First-principles data

rhombohedral SnCdPb2Se4 [R3m] by AM05 -> ΔH_f -0.53 eV/atom